Simulation summary

[r²SCAN] Si: the Si(001) surface with 3 Al and 1 O added, structure 6b50e9: relative energy (starting structure = 0) = -1.21 eV
[PBEsol] HfO2: monoclinic HfO2 with 2 F and 1 N added, and 2 O removed, in charge state −1, structure 49d3ea: relative energy (starting structure = 0) = -0.52 eV